gaseous Y(NH2)3, name: triamidoyttrium by G0W0@ωB97X-D3(BJ)//ωB97X-D3(BJ) (remark: not checked against measurements) -> IE of occupied level 7, numbered from the top with degenerate levels merged 31.6 eV
Ti adatom on free-standing monolayer SnSe (puckered) by DFT-HSE06 (remark: the same atoms are lower as another defect; such sites, shapes and spins missed their lab check) -> total spin moment, charge state +2 2 μ_B, nearest-neighbour Ti–Se distance in charge state +2 2.53 Å, z(Ti) − z(outer atomic plane), charge state q = +2 0.72 Å, Q_B(Ti) at q = +2 1.24 e, total spin moment, charge state +1 1 μ_B, nearest-neighbour Ti–Se distance in charge state +1 2.37 Å
alpha-quartz SiO2 [P3221], Zr on Si's site next to interstitial Cu, charge +2, spin 1/2, about C1 symmetry, nucleus: O with 2 Si at 1.68 Å and 1 Cu at 1.92 Å, 1.92 Å from the atom with the most spin by DFT-HSE06 -> isotropic hyperfine interaction with the oxygen-17 nucleus -29.5 MHz, electron–nuclear dipolar coupling constant T for ¹⁷O (A∥ = A_iso + 2T) -8.64 MHz, ¹⁷O quadrupole coupling constant 5.28 MHz, η_Q 0.51, spin-up minus spin-down electron count in the atom's Voronoi cell 0.043 electrons, s-projected spin magnetization within the atom's PAW sphere 0.004 electrons
Mo(C₆H₆)₂* dissociation to Mo(C₆H₆)* and C₆H₆* on the silicon-terminated hexagonal MoSi₂(101̄1) surface by harmonic transition-state theory on rev-vdW-DF2 (remark: this method missed its lab check on barriers; DFT didn't follow the whole path) -> log₁₀ of the forward rate constant k_f (s⁻¹) at 200 °C 2.2, log₁₀ of the forward rate constant k_f (s⁻¹) at 300 °C 4.1, log₁₀ of the forward rate constant k_f (s⁻¹) at 400 °C 5.4, log10 of the backward rate constant in site⁻¹ s⁻¹ at 300 °C and unit coverages -15.7, log10 of the reactive sticking coefficient at 300 °C -2.5
w-AlN, Ir substitutional on Al (IrAl), M_tot = 3 μ_B at q = -1, M_tot = 2 μ_B at q = -2 by HISS (remark: this method missed its lab check) -> (-1/-2) charge transition level above the VBM 4.95 eV, (-1/-2) charge transition level below the CBM 1.67 eV
Al diffusion along the (11-21)[1-100] symmetric tilt grain boundary in hcp Ru by RPBE (remark: the same calculation in r2SCAN missed its lab check) -> substitutional Al energy relative to the most stable Al site there 0.00 eV, ΔE(Al_Ru–V_Ru) vs. the lowest-energy Al configuration there 1.68 eV
hydroxylated wurtzite ZnO(0001) with a bridging OH density of 5.6 × 10¹⁴ cm⁻², surface O atom (bonded to Zn, and to Ga of the adsorbate; accepting an H bond from O; 0.6 Å above the adsorbate-free surface's top heavy atom) beside the adsorbed product of the step O-Ga(NMe2)2* + H2O → O-Ga(NMe2)(OH)* + HNMe2 (earlier: Ga(NMe2)3 monomer binds at O-H and loses NMe2 as HNMe2), θ = 0.92 nm⁻² by r²SCAN ΔSCF on r²SCAN+rVV10 geometries (remark: its lab check passed, but had no case like this; the slab has an unscreened polarization field; the slab's own field lowers the top's lines by roughly 0.2 eV against the substrate's; the product may have lower forms) -> O 1s BE (vs. E_vac of the adsorbate-free surface, one-point calibration to experiment) 532.14 eV, binding energy offset of the oxygen 1s photoemission peak from the substrate's own peak -1.14 eV, O 1s CLS in the initial-state approximation, relative to the substrate peak -1.45 eV
bimolecular gas-phase exchange WOCl₄ + GeH₄ → WH(O)Cl₃ + GeH₃Cl by CCSD(T)//ωB97X-D3(BJ) (remark: not checked against measurements; part of the path wasn't followed, so the barrier may be higher; its basis overbinds saddles with such heavy atoms, so the barrier is probably too low) -> ΔH‡ (298 K, singlet path, vs. separated reactants) 89.3 kJ mol⁻¹